crystal	case	method	remark	result
clean Si(001)-(2×1)	reaction SnH4(g) → SnH3* + H* (dissociative adsorption) at the two atoms of one dimer (bare Ge and bare Ge), surface supercell of 2.36 nm²	RPBE//r2SCAN+rVV10	r2SCAN+rVV10 missed its lab check on barriers	ΔE‡ (from the adsorbed state) 0.23 eV; TS energy vs. separated reactants 0.13 eV; reverse barrier 1.36 eV
OH-terminated amorphous SiO<sub>2</sub> (4.1 OH nm⁻²)	reaction C6H4N3* + H2 → benzotriazole + H* at a full inhibitor layer of benzotriazole (bound by benzotriazole + OH* → C6H4N3* + H2O; 2.1 per nm²), supercell area of 1.45 nm²	rev-vdW-DF2//r2SCAN+rVV10	r2SCAN+rVV10 missed its lab check on layers' densities and losses; one patch of a glass that a learned potential made; the slab has a lower form	barrier height measured from the adsorbed state 1.57 eV; apparent activation energy relative to the separated reactants 1.49 eV; reaction energy from the separated reactants to the adsorbed products 0.15 eV; ΔE, separated reactants → separated products 0.92 eV; desorption energy E<sub>des</sub> of the gas-phase product 0.77 eV
Si(100)-(2×1), with one H on each dimer atom	etch step (*Ge)(*Si)(*SiH)SiF + HF(g) + H2O(g) → (*Ge)(*SiH)SiF2 + *SiH + H2O(g) (HF breaking the Si-Si back bond, with H2O as the proton's relay; Ge in place of one of the site's Si neighbours), 1.18 nm² cell	RPBE//r2SCAN+rVV10	r2SCAN+rVV10 missed its lab check on barriers; a higher saddle may lie on the way; the saddle covers only a later part of the step	barrier height measured from the adsorbed state 1.53 eV; E<sub>TS</sub> relative to the separated reactants 1.26 eV
amorphous Si<sub>3</sub>N<sub>4</sub> surface terminated with 4.3 NH<sub>2</sub> and 4.3 NH per nm²	etch step (*N)2(*NH)Si(NH2) + H2O(g) → (*N)(*NH)Si(NH2)(OH) + *NH (H2O breaking the Si-N back bond (to *N)), Si site with initial Si-N bond lengths of 1.71, 1.71, 1.81 and 1.85 Å, cleavage of the 1.85 Å bond, 1.16 nm² surface cell	HSE06-D3(BJ)//r2SCAN+rVV10	r2SCAN+rVV10 missed its lab check on barriers; a higher saddle may lie on the way; its edge-sharing tetrahedra may be unusually reactive; one patch of a glass that a learned potential made; one site of one small amorphous model; the surface is metastable, as it has a lower form	barrier height ΔE‡ above the adsorbed pre-reaction complex 1.57 eV; E<sub>TS</sub> (relative to separated reactants) 0.89 eV; reverse barrier 2.79 eV
clean Ru(0001)	reaction C5H14NSi* + H2 → SiMe3(NMe2) + H* at a full inhibitor layer of (dimethylamino)trimethylsilane (bound by SiMe3(NMe2) → SiC5H14N* + ½ H2; 1.9 per nm²), supercell area of 1.57 nm²	optB88-vdW//r2SCAN+rVV10	r2SCAN+rVV10 missed its lab check on layers' densities and losses; a barrierless path may exist; includes a rearrangement of the surface; the adsorbed molecule has a nearly broken bond	barrier height measured from the adsorbed state 0.21 eV